{"formula": "Au2GeO3", "sg": "P212121", "xc": "G0W0 from r²SCAN, with spin-orbit coupling where it matters, averaged at 300 K, over all directions", "mean G₀W₀ electron effective mass [m₀]": 1.17}
{"formula": "Hg2SnSiAs4", "sg": "I-4", "xc": "DFT-r2SCAN", "remark": "without scattering by electrons", "κ_L along a at 300 K (BTE, r2SCAN) [W m⁻¹ K⁻¹]": 0.89, "κ_ph(300 K) parallel to b from the Peierls–Boltzmann equation at the r²SCAN level [W m⁻¹ K⁻¹]": 0.89, "κ_ph ∥ c (300 K, BTE, r2SCAN) [W m⁻¹ K⁻¹]": 0.83, "mean κ_lat at 300 K with no phonon–isotope scattering (r2SCAN phonon BTE) [W m⁻¹ K⁻¹]": 0.88, "lattice contribution to the thermal conductivity at 300 K, maximized over direction (Boltzmann equation, r2SCAN functional) [W m⁻¹ K⁻¹]": 0.89}
{"formula": "Ge3WO6", "sg": "C2/c", "xc": "r²SCAN+rVV10", "magnetic moment [μ_B/atom]": 0.00}
{"formula": "K3BAs2", "sg": "C2/c", "xc": "DFT-r2SCAN", "lattice contribution to the thermal conductivity at 300 K, maximized over direction (Boltzmann equation, r2SCAN functional) [W m⁻¹ K⁻¹]": 0.85, "r2SCAN isotope effect P = (κ_pure − κ_nat)/κ_nat on the lattice thermal conductivity at 300 K [%]": 0.8}
{"formula": "chalcopyrite silver indium telluride", "case": "(102) surface plane", "xc": "DFT-r2SCAN", "surface formation energy [J/m²]": 0.31}
{"formula": "Cu2MgSiTeSe3", "sg": "Cm", "xc": "DFT-r2SCAN", "lattice contribution to the thermal conductivity at 300 K, maximized over direction (Boltzmann equation, r2SCAN functional) [W m⁻¹ K⁻¹]": 4.72}
{"formula": "MgZr3Zn4", "sg": "I4/mmm", "xc": "isotropic Eliashberg theory in r²SCAN", "isotropic Eliashberg T_c (r2SCAN) [K]": 0.0}
{"formula": "stannite Cu2CdSiTe4", "xc": "DFT-r2SCAN", "mean atomic volume [Å3/atom]": 28.0}
{"formula": "Cd2Zn2TeSe3", "sg": "C2", "xc": "HSE06, on the structure from r²SCAN, of the electrons alone, at long wavelengths", "index of refraction calculated with HSE06": 2.537, "Δn (HSE06)": 0.025}
{"formula": "lithium indium diphosphate", "sg": "P21", "xc": "DFT-HSE06", "mean atomic volume [Å3/atom]": 12.8}
{"formula": "Ga2SnTe", "sg": "I-42d", "xc": "Boltzmann equation in r²SCAN+rVV10", "relative coherence contribution to the lattice thermal conductivity at 300 K (BTE, r2SCAN) [%]": 1.59, "ratio of the largest to the smallest principal lattice thermal conductivity at 300 K in r2SCAN with van der Waals interactions": 1.15, "lattice thermal conductivity along the least conductive direction at 300 K (dispersion-corrected r2SCAN) [W m⁻¹ K⁻¹]": 8.47, "mode-averaged phonon linewidth normalized by frequency at 300 K in r2SCAN with van der Waals corrections [%]": 1.2, "Tr(κ_L)/3 at 300 K from DFT (r2SCAN) and the Boltzmann transport equation [W m⁻¹ K⁻¹]": 9.31}
{"formula": "Co2ZnSi", "sg": "P4/mmm", "xc": "DFT-PBEsol", "ΔH_f [eV/atom]": -0.44}
{"formula": "In2Sn3S7", "sg": "P21/m", "xc": "AMSET (on r²SCAN's bands)", "electron mobility in the photodiode [cm2/V·s]": 20.1, "photodiode hole mobility μ_h [cm2/V·s]": 15.6}
{"formula": "Bi4Te3S3", "sg": "R3m", "case": "temperature: 600, bands: hse06, doping: 20", "xc": "Boltzmann transport with scattering in proportion to the density of states (r²SCAN's bands fitted to HSE06's, with spin-orbit coupling)", "n-type Seebeck coefficient S (n = 10²⁰ cm⁻³, T = 600 K, scattering rate ∝ DOS) [μV/K]": -58, "Seebeck coefficient at 600 K and a hole concentration of 10²⁰ cm⁻³ (scattering rate proportional to the DOS) [μV/K]": 19}
{"formula": "AlTa2O6", "sg": "P42/mnm", "xc": "DFT-HSE06", "theoretical minimum direct band gap [eV]": 1.54, "theoretical energy gap including spin-orbit interaction [eV]": 1.44}
{"formula": "murdochite-type Mg6MnO8", "xc": "DFT-r2SCAN", "modulus of elasticity in shear [GPa]": 114, "Young modulus [GPa]": 274}